* CuC6H8O4·2H2O (space group P-1): r2SCAN+rVV10 shifted to the HSE06 gap photon energy hν at the 1 per micron onset of direct absorption 4.65 eV, calculated offset of the absorption onset above the band gap 0.56 eV, photon energy hν at the 10 per micron onset of direct absorption 5.68 eV, direct absorption coefficient at 589 nm 0.00 per μm, ideal solar conversion efficiency of a 0.5 micron thick PV cell without phonon-assisted absorption 0.0 %
* ScCuSn2 (space group Cmcm): DFT (r2SCAN) 5p orbital population per Sn atom (occupied states) 3.0, occupied Sn 5p band centre relative to EF -3.48 eV
* TlUCl6 (space group C2/m): r2SCAN+U shifted to the HSE06 gap refractive index for 589 nm light polarised at an angle of 24° to the a-axis 1.91, b-axis refractive index at 589 nm 1.93, principal refractive index at 589 nm (axis inclined 44° to c) 1.95
* Zr2Ti2BiAs (space group I4mm): DFT (r2SCAN) B 118 GPa
* Hg3Te2S (space group Imm2): r2SCAN+rVV10 B/G ratio 3.65, P-wave velocity VP 2.88 km s⁻¹, transverse acoustic velocity 1.29 km s⁻¹, average speed of sound 1.46 km s⁻¹, Debye temperature TD 137 K, minimum lattice thermal conductivity 0.31 W/mK
* Cu5Au6Ga (space group Immm): DFT (r2SCAN) 3d orbital population per Cu atom (occupied states) 9.8, occupied Cu 3d band centre relative to EF -2.56 eV, 5d orbital population per Au atom (occupied states) 9.7, occupied Au 5d band centre relative to EF -4.95 eV, 4s orbital population per Ga atom (occupied states) 1.4, occupied Ga 4s band centre relative to EF -7.14 eV
* RbPbMnBr5 (space group C2/c): r2SCAN+U+rVV10 shifted to the HSE06 gap static index of refraction (electronic only) 1.88, optical dielectric constant 3.54, refractive index at a wavelength of 589 nm 1.95, Δn(λ → ∞) 0.042, birefringence at 589 nm 0.048, νd 19
* K3CeBr6 (space group P2_1/c): r2SCAN+U cell volume per atom 37.5 A^3/atom
* Rh2MnAl (space group Fm-3m): DFT (r2SCAN) average Bader volume of Rh 19.3 Å^3, average Bader volume of Mn 9.9 Å^3, average Bader volume of Al 5.8 Å^3
* Ir2HfSi (space group Cmcm): DFT (r2SCAN) mean Bader effective charge QB of Ir -1.37 e, mean Bader effective charge QB of Hf 1.86 e, mean Bader effective charge QB of Si 0.87 e
* Sc4Ta2Ga3C3 (space group C2/c): DFT (r2SCAN) density of states at the Fermi energy 0.35 per eV per atom
* ZrNbNi (space group P2_1/m): DFT (r2SCAN) ρ × λ (worst axis) 26.7 ×10⁻¹⁶ Ω m²
* Y2Ag2Al (space group Immm): DFT (r2SCAN) mean Bader effective charge QB of Y 1.58 e, mean Bader effective charge QB of Ag -1.59 e, mean Bader effective charge QB of Al 0.03 e
* Ca2Au3Zn4Al (space group P-4m2): DFT (r2SCAN) spectral width of the hyperbolic regime 0.00 eV, mean interband ε″ (800–2500 nm) 38
* TiWMoMn (space group F-43m): DFT (r2SCAN) volume-specific absorption cross-section σ_abs/V of a small sphere in H₂O (400–700 nm) 8.3 μm²/μm³, volume-specific absorption cross-section σ_abs/V of a small sphere in H₂O (700–1350 nm) 4.0 μm²/μm³
* MnSeO4·H2O (space group C2/c): r2SCAN+U electron effective mass at 15° from the normal to the ab plane 0.60 m₀, effective electron mass m*e (⊥ to that direction) 0.53 m₀
* La2Pt2SbP (space group P3m1): DFT (r2SCAN) elastic tensor component C11 182 GPa, elastic tensor component C12 108 GPa, elastic tensor component C13 69.0 GPa, elastic tensor component C33 121 GPa, elastic tensor component C44 38.2 GPa, elastic tensor component C14 2.3 GPa
* Pd5Ag5Au2 (space group C2/m): DFT (r2SCAN) ε″ (interband, 0.5 eV) 54, ε″ (interband, 0.75 eV) 28, ε″ (interband, 1 eV) 25, ε″ (interband, 1.25 eV) 23, ε″ (interband, 1.5 eV) 20, ε″ (interband, 2 eV) 16
* Y2NiPdO6 (space group C2/m): r2SCAN+U net magnetization 0.00 Bohr magnetons per atom
* double perovskite La2MgIrO6: r2SCAN shifted to the HSE06 gap RI at 589 nm (close to the ab-plane normal) 0.69, b-axis refractive index at 589 nm 0.92, refractive index for 589 nm light polarised at an angle of 8° to the a-axis 1.35
* Be2V2O7 (space group C2/c): DFT (r2SCAN) energy above the convex hull 39 meV atom⁻¹, cohesive energy 5.97 eV atom⁻¹, crystallographic density Dx 3.04 g/cm³
* Ru4Ga3Al (space group Pmmm): DFT (r2SCAN) PDOS(EF) of ruthenium 4d orbitals per eV per atom of Ru 1.48, PDOS(EF) of gallium 4s orbitals per eV per atom of Ga 0.008, PDOS(EF) of gallium 4p orbitals per eV per atom of Ga 0.13, PDOS(EF) of aluminum 3p orbitals per eV per atom of Al 0.14
* Rb2ErInI6 (space group R-3): r2SCAN+rVV10 cell volume per atom 45.5 A^3/atom
* Ba2Pt5Au12 (space group R-3m): DFT (r2SCAN) CIE L* 77, colour parameter a* 4, CIELAB b* 0.00, chroma in the CIE L*a*b* colour space 4